DFT results

With r²SCAN with semicore states, we obtain for a Zn atom (bonded to 4 O at 1.91 to 2.05 Å) in a-In–Ga–Zn–O with cation ratio In:Ga:Zn = 1:1:2 (defect-free, quenched sample 6) (remark: such values missed their lab check; a learned potential made the glass) an electric quadrupole interaction constant C_Q(⁶⁷Zn) of -18.2 MHz. Calculations on the saddle point for the gas-phase AlH(CH3)2 + Si2H6 → Al(SiH3)(CH3)2 + SiH4 silylation reaction (singlet path) with ωB97X-D3(BJ) yield a distance between the Al and H atoms of the bond being broken of 1.69 Å, a Mayer bond order (MBO) of the Al–H bond being broken of 0.44, a Si–Si distance of the bond being broken of 2.65 Å, a Mayer bond index of the cleaving Si–Si bond of 0.55, an Al···Si separation in the nascent bond of 2.53 Å and a Mayer bond order (MBO) of the Al–Si bond being formed of 0.48. With HSE06 on r²SCAN geometries, we obtain for a Zn atom (bonded to 4 O; 3.92 Å from the defect) at an O vacancy (charge 0; the missing O was bonded to 1 In, 2 Ga and 1 Zn; nearest metals Ga at 1.5 Å, Zn at 1.7 Å, Ga at 2.4 Å, In at 2.5 Å and In at 3.5 Å) in a-InGaZnO4 obtained at a quenching rate of 270 K ps⁻¹ (remark: such values missed their lab check; a learned potential made the glass) an electric quadrupole interaction constant C_Q(⁶⁷Zn) of -13.4 MHz. With r²SCAN+rVV10, we obtain for the reaction O-H* + Ru(cymene)(chd) → O-Ru(chd)(cymene·H)* (Ru(cymene)(chd) = (1,3-cyclohexadiene)(p-cymene)ruthenium) at a full inhibitor layer of acetic acid (bound by AcOH + OH* → C2H3O2* + H2O; 3.4 per nm²) on amorphous SiO2 surface bearing 4.1 OH groups per nm² (1.45 nm² cell) (remark: not checked against measurements; an unconfirmed saddle; one patch of a glass that a learned potential made; the slab has a lower form) a transition-state energy relative to the separated reactants of 1.99 eV, an activation barrier relative to the adsorbed state of 2.86 eV and a ΔETS, inhibited minus uninhibited surface, each at its best site of 1.70 eV. With ωB97M-V/SMD//B3LYP-D4 with 12 explicit outer waters, we obtain for aqueous C3H8NO2⁺ (singlet, protonated at amine N and carboxyl O; ligand, in any protonation state: L-alaninate) a mean total intrinsic atomic orbital (IAO) charge of the outer-shell waters of 0.23 e. With rev-vdW-DF2, we obtain for an ordered monolayer of the thiol C10H5F17S (R-SH → RS* + H*, R = 1H,1H,2H,2H-perfluorodecyl, H* on a surface anion) on adsorbate-free monoclinic HfO2(-111) surface (3.44 molecules per nm², 3 per cell) (remark: protons moved, so the layer isn't quite the equation's product) a total number of gauche linkages in the tails of 0 per cell, a number of adsorbate–surface bonds averaged over the molecules of 1.67 per molecule and a mean bonding distance between sulfur in the molecule and hafnium in the surface of 2.78 Å. With ωB97X-D3(BJ), we obtain for gaseous MgMe⁺ (singlet, cation of: methylmagnesium) a zero-point vibrational energy of 0.953 eV, a lowest harmonic vibrational wavenumber of 566 cm^-1 and a maximum harmonic vibrational wavenumber of 3194 cm^-1. With rev-vdW-DF2//r²SCAN+rVV10, we obtain for the reaction 1/2 Cl2(g) → Cl(surface) on initially clean β-Si3N4(10-10) with 3.0 Cl/nm² adsorbed (1.32 nm² cell) (remark: not checked against measurements; a rebuilt layer, which a real surface needn't reach) a mean reaction energy between zero coverage and this coverage of -3.03 eV and an average ΔE of reaction over the coverage range from 1.5 per nm² to the present coverage of -2.94 eV. With B2GP-PLYP-D3(BJ)//ωB97X-D3(BJ), we obtain for the gas-phase dissociative electron attachment e⁻ + V(OMe)2 → V(OMe)⁻ + OCH3 (remark: not checked against measurements) a thermodynamic threshold energy at 0 K of 4.27 eV. With binary-encounter-Bethe (BEB) theory on Hartree-Fock orbitals with an ωB97M-V threshold, we obtain for gaseous SBr (name: sulfur monobromide) (remark: not checked against measurements) a total electron ionization cross section at 10 eV of 0.0488 Å², a total electron ionization cross section at 12 eV of 0.454 Å², a total electron ionization cross section at 15 eV of 1.48 Å², a total electron ionization cross section at 20 eV of 3.42 Å², a total electron ionization cross section at 30 eV of 5.69 Å² and a total electron ionization cross section at 50 eV of 7.27 Å². With r²SCAN+rVV10, we obtain for a free-standing (11-20) film of 4 cation layers cut from α (corundum, R-3c) Al2O3 (indexed on a 4.8 × 4.8 × 13.0 Å cell, bare) (remark: not checked against measurements) a mean cation–anion bond length in cation layer 1 (numbered from the surface, average of the two faces) of 1.852 Å and a mean cation–anion bond length in cation layer 2 (numbered from the surface, average of the two faces) of 1.899 Å. Calculations on the reaction SiH2(g) → SiH2* (addition to dangling bonds; the Si atom bridges the two sites) at two bonded surface atoms (bare Ge and bare Ge) on otherwise hydrogen-covered germanium (110) surface (1.36 nm² cell) with r²SCAN+rVV10 yield a product Si–Ge distance for the shorter of the two bonds formed in the reaction of 2.37 Å and a length of the longer of the two newly formed Si–Ge bonds in the product of 2.37 Å.